Calculated properties

Compound	Space group	System	Theory	Remark	Result
Rh4NiCu	P3m1	-2.4% uniaxial strain along [0001]	PBEsol+DMFT	-	largest long-lived d-shell local moment in the paramagnetic state 0.307 Bohr magnetons; highest instantaneous on-site magnetic moment of the d electrons 1.310 Bohr magnetons; quasiparticle mass renormalisation 1.422
FeTi2Si2	P4/mbm, #127	+1.5% biaxial strain in (100), no Poisson relaxation	PBEsol+DMFT	-	largest long-lived d-shell local moment in the paramagnetic state 0.760 Bohr magnetons; highest instantaneous on-site magnetic moment of the d electrons 1.835 Bohr magnetons; quasiparticle mass renormalisation 1.940
Co2BC3	Fmmm, #69	-	PBEsol+DMFT	-	largest long-lived d-shell local moment in the paramagnetic state 0.399 Bohr magnetons; highest instantaneous on-site magnetic moment of the d electrons 1.469 Bohr magnetons; quasiparticle mass renormalisation 1.899
HfTiVN4	Cmc21, #36	-	PBEsol+DMFT	-	largest long-lived d-shell local moment in the paramagnetic state 0.205 Bohr magnetons; highest instantaneous on-site magnetic moment of the d electrons 1.612 Bohr magnetons; quasiparticle mass renormalisation 1.223
SrNiMnGe2	I-4m2, #119	-	PBEsol+DMFT	-	largest long-lived d-shell local moment in the paramagnetic state 2.448 Bohr magnetons; highest instantaneous on-site magnetic moment of the d electrons 2.935 Bohr magnetons
Hf5RhIr4	P4/mmm, #123	keeping the Hf5RhCo4 lattice	PBEsol+DMFT	-	largest long-lived d-shell local moment in the paramagnetic state 0.091 Bohr magnetons; highest instantaneous on-site magnetic moment of the d electrons 1.206 Bohr magnetons; quasiparticle mass renormalisation 1.012
FeP4	C2221	-	PBEsol+DMFT	-	largest long-lived d-shell local moment in the paramagnetic state 0.042 Bohr magnetons; highest instantaneous on-site magnetic moment of the d electrons 1.496 Bohr magnetons
Ta2Co3Ag2	R3m	-	PBEsol+DMFT	-	largest long-lived d-shell local moment in the paramagnetic state 1.819 Bohr magnetons; highest instantaneous on-site magnetic moment of the d electrons 1.943 Bohr magnetons
La2NiCuGe2	P-6m2, #187	-	PBEsol+DMFT	-	largest long-lived d-shell local moment in the paramagnetic state 0.071 Bohr magnetons; highest instantaneous on-site magnetic moment of the d electrons 1.021 Bohr magnetons; quasiparticle mass renormalisation 1.113
Hf3VNi4	P4/mmm, #123	-	PBEsol+DMFT	-	largest long-lived d-shell local moment in the paramagnetic state 1.423 Bohr magnetons; highest instantaneous on-site magnetic moment of the d electrons 2.330 Bohr magnetons; quasiparticle mass renormalisation 1.828
3R-MoS2	R3m	+4.5% shear strain between [11-20] and [0001]	PBEsol+DMFT	-	largest long-lived d-shell local moment in the paramagnetic state 0.047 Bohr magnetons; highest instantaneous on-site magnetic moment of the d electrons 1.719 Bohr magnetons
Co3AgPt2Sb6	R-3, #148	-	PBEsol+DMFT	-	largest long-lived d-shell local moment in the paramagnetic state 0.187 Bohr magnetons; highest instantaneous on-site magnetic moment of the d electrons 1.355 Bohr magnetons; quasiparticle mass renormalisation 1.230
CaPdAgPb2	I-4m2, #119	-	PBEsol+DMFT	-	largest long-lived d-shell local moment in the paramagnetic state 0.015 Bohr magnetons; highest instantaneous on-site magnetic moment of the d electrons 0.619 Bohr magnetons; quasiparticle mass renormalisation 1.005
NbPt4Se8Te2	P3m1, #156	pressure: 2 GPa	PBEsol+DMFT	-	largest long-lived d-shell local moment in the paramagnetic state 0.288 Bohr magnetons; highest instantaneous on-site magnetic moment of the d electrons 1.770 Bohr magnetons; quasiparticle mass renormalisation 1.111
MgV2O4	I41/amd	at 5 GPa	PBEsol+DMFT	-	largest long-lived d-shell local moment in the paramagnetic state 1.880 Bohr magnetons; highest instantaneous on-site magnetic moment of the d electrons 2.131 Bohr magnetons
Co4Ag	R-3m	on the lattice of Co4Cu	PBEsol+DMFT	-	largest long-lived d-shell local moment in the paramagnetic state 0.640 Bohr magnetons; highest instantaneous on-site magnetic moment of the d electrons 1.559 Bohr magnetons; quasiparticle mass renormalisation 1.950
PdPtZnTe6	P312	-	PBEsol+DMFT	-	largest long-lived d-shell local moment in the paramagnetic state 0.040 Bohr magnetons; highest instantaneous on-site magnetic moment of the d electrons 0.806 Bohr magnetons; quasiparticle mass renormalisation 1.009
CsPdO6Br	P312, #149	ε_biax = +0.75% in the (11-20) plane	PBEsol+DMFT	-	largest long-lived d-shell local moment in the paramagnetic state 0.000 Bohr magnetons; highest instantaneous on-site magnetic moment of the d electrons 1.120 Bohr magnetons
MoCo2CuAl4	R-3m, #166	-	PBEsol+DMFT	-	largest long-lived d-shell local moment in the paramagnetic state 0.289 Bohr magnetons; highest instantaneous on-site magnetic moment of the d electrons 1.731 Bohr magnetons; quasiparticle mass renormalisation 1.304
NiRhTe	F-43m	-	PBEsol+DMFT	-	largest long-lived d-shell local moment in the paramagnetic state 0.267 Bohr magnetons; highest instantaneous on-site magnetic moment of the d electrons 1.139 Bohr magnetons; quasiparticle mass renormalisation 1.675
TiIrCoCu	F-43m, #216	-	PBEsol+DMFT	-	largest long-lived d-shell local moment in the paramagnetic state 0.491 Bohr magnetons; highest instantaneous on-site magnetic moment of the d electrons 1.566 Bohr magnetons; quasiparticle mass renormalisation 1.464
VSn4S8Se2	P3m1	-	PBEsol+DMFT	-	largest long-lived d-shell local moment in the paramagnetic state 1.118 Bohr magnetons; highest instantaneous on-site magnetic moment of the d electrons 1.999 Bohr magnetons; quasiparticle mass renormalisation 2.071
Co5CuAl4	P4/mmm, #123	-	PBEsol+DMFT	-	largest long-lived d-shell local moment in the paramagnetic state 0.369 Bohr magnetons; highest instantaneous on-site magnetic moment of the d electrons 1.422 Bohr magnetons; quasiparticle mass renormalisation 1.595
Ti6Al2O	P-3m1, #164	pressure: 6 GPa	PBEsol+DMFT	-	largest long-lived d-shell local moment in the paramagnetic state 0.201 Bohr magnetons; highest instantaneous on-site magnetic moment of the d electrons 1.646 Bohr magnetons; quasiparticle mass renormalisation 1.262
C4H10Br2CuN10	P-1, #2	pressure: 4 GPa	PBEsol+DMFT	-	largest long-lived d-shell local moment in the paramagnetic state 0.658 Bohr magnetons; highest instantaneous on-site magnetic moment of the d electrons 0.834 Bohr magnetons
Sc2Ru3Co	R-3m, #166	+2% [0001] uniaxial strain	PBEsol+DMFT	-	largest long-lived d-shell local moment in the paramagnetic state 0.330 Bohr magnetons; highest instantaneous on-site magnetic moment of the d electrons 1.530 Bohr magnetons; quasiparticle mass renormalisation 1.316
K2BaMnV2O8	P-3m1, #164	ε_biax = -2% in the (11-20) plane	PBEsol+DMFT	-	largest long-lived d-shell local moment in the paramagnetic state 4.752 Bohr magnetons; highest instantaneous on-site magnetic moment of the d electrons 4.779 Bohr magnetons
Fe2Co2Al3Si	P4/mmm, #123	-	PBEsol+DMFT	-	largest long-lived d-shell local moment in the paramagnetic state 0.416 Bohr magnetons; highest instantaneous on-site magnetic moment of the d electrons 1.655 Bohr magnetons; quasiparticle mass renormalisation 1.521
YNi2Ga	P63/mmc	-	PBEsol+DMFT	-	largest long-lived d-shell local moment in the paramagnetic state 0.028 Bohr magnetons; highest instantaneous on-site magnetic moment of the d electrons 0.990 Bohr magnetons; quasiparticle mass renormalisation 1.169
Mn2Co3GaS8	R-3m	-	PBEsol+DMFT	not the ground state	largest long-lived d-shell local moment in the paramagnetic state 4.111 Bohr magnetons; highest instantaneous on-site magnetic moment of the d electrons 4.202 Bohr magnetons
CrFe5Al4	P4/mmm, #123	+2.25% [001] uniaxial strain	PBEsol+DMFT	-	largest long-lived d-shell local moment in the paramagnetic state 0.601 Bohr magnetons; highest instantaneous on-site magnetic moment of the d electrons 2.010 Bohr magnetons; quasiparticle mass renormalisation 1.674
iron	Fm-3m, #225	+1% [111] uniaxial strain	PBEsol+DMFT	-	largest long-lived d-shell local moment in the paramagnetic state 0.608 Bohr magnetons; highest instantaneous on-site magnetic moment of the d electrons 1.919 Bohr magnetons; quasiparticle mass renormalisation 1.891